Calculations on few-layer WS<sub>2</sub> (N = 3, stacking order AbA BcB AbA) (registry given bottom first, anions in caps, applied E<sub>z</sub> = D/ε0 with z pointing up, frozen ions) with DFT (LDA) (remark: not checked against measurements) yield an out-of-plane electronic polarizability per unit area divided by ε_0 (slope of potential step vs. field) of 15.52 Å. Calculations on an antiparallel bilayer of MoSe2 on WSe2 in AbA BaB stacking (sites lettered from the bottom, anions in capitals, strained to a common lattice, in an applied vertical field D/ε0, positive upward, atoms held fixed) with HSE06 on r2SCAN+rVV10 geometries (remark: not checked against measurements) yield an out-of-plane electronic polarizability per unit area divided by ε_0 (slope of potential step vs. field) of 11.02 Å. With HSE06 on r2SCAN+rVV10 geometries, we obtain for a CuInP2S6-type monolayer of CuInP2S6 in its polar form (the polar form is taken with its dipole pointing up, in an applied vertical field D/ε0, positive upward, atoms held fixed) (remark: not checked against measurements) an out-of-plane electronic polarizability per unit area divided by ε_0 (slope of potential step vs. field) of 5.04 Å. Calculations on a 4-layer stack of H-MoTe2 in AbA BcB AbA BcB stacking (registry given bottom first, anions in caps, applied E<sub>z</sub> = D/ε0 with z pointing up, frozen ions) with rev-vdW-DF2 (remark: not checked against measurements) yield an out-of-plane electronic polarizability per unit area divided by ε_0 (slope of potential step vs. field) of 25.60 Å. With rev-vdW-DF2, we obtain for a 3-layer stack of WSe2 in AbA BcB AbA stacking (sites lettered from the bottom, anions in capitals, in an applied vertical field D/ε0, positive upward, atoms held fixed) (remark: not checked against measurements) an out-of-plane electronic polarizability per unit area divided by ε_0 (slope of potential step vs. field) of 17.01 Å. With HSE06 on r2SCAN+rVV10 geometries, we obtain for AbA-BcB-AbA-BcB-stacked 4-layer MoSe<sub>2</sub> (registry given bottom first, anions in caps, applied E<sub>z</sub> = D/ε0 with z pointing up, frozen ions) (remark: not checked against measurements) an out-of-plane electronic polarizability per unit area divided by ε_0 (slope of potential step vs. field) of 22.15 Å. Calculations on the AbC/AcB structure of antiparallel (AP) bilayer HfSe<sub>2</sub> (registry given bottom first, anions in caps, applied E<sub>z</sub> = D/ε0 with z pointing up, frozen ions) with DFT (LDA) (remark: not checked against measurements; rough where the gap nearly closes) yield an out-of-plane electronic polarizability per unit area divided by ε_0 (slope of potential step vs. field) of 10.59 Å. Calculations on a 4-layer stack of InSe in AbbA BccB CaaC AbbA stacking (registry given bottom first, anions in caps, applied E<sub>z</sub> = D/ε0 with z pointing up, frozen ions) with r2SCAN+rVV10 (remark: not checked against measurements) yield an out-of-plane electronic polarizability per unit area divided by ε_0 (slope of potential step vs. field) of 28.88 Å. Calculations on few-layer MoS<sub>2</sub> (N = 3) with an AbA-BcB-CaC stacking pattern (registry given bottom first, anions in caps, applied E<sub>z</sub> = D/ε0 with z pointing up, frozen ions) with DFT (LDA) (remark: not checked against measurements) yield an out-of-plane electronic polarizability per unit area divided by ε_0 (slope of potential step vs. field) of 15.61 Å. Calculations on an α-In2Se3-type monolayer of In2S3 in its polar form (the polar form is taken with its fourfold metal below and sixfold above, in an applied vertical field D/ε0, positive upward, atoms held fixed) with DFT (PBEsol) (remark: not checked against measurements) yield an out-of-plane electronic polarizability per unit area divided by ε_0 (slope of potential step vs. field) of 7.79 Å. Calculations on a 3-layer stack of BN in Ab Ca Ab stacking (registry given bottom first, anions in caps, applied E<sub>z</sub> = D/ε0 with z pointing up, frozen ions) with HSE06 on r2SCAN+rVV10 geometries (remark: not checked against measurements) yield an out-of-plane electronic polarizability per unit area divided by ε_0 (slope of potential step vs. field) of 6.05 Å. With HSE06 on r2SCAN+rVV10 geometries, we obtain for an α-In2Se3-type monolayer of In2Se3 in its polar form (the polar form is taken with its fourfold metal below and sixfold above, in an applied vertical field D/ε0, positive upward, atoms held fixed) (remark: not checked against measurements) an out-of-plane electronic polarizability per unit area divided by ε_0 (slope of potential step vs. field) of 8.34 Å. Calculations on parallel bilayer GaSe with AbbA BccB stacking (registry given bottom first, anions in caps, applied E<sub>z</sub> = D/ε0 with z pointing up, frozen ions) with DFT (LDA) (remark: not checked against measurements) yield an out-of-plane electronic polarizability per unit area divided by ε_0 (slope of potential step vs. field) of 13.50 Å.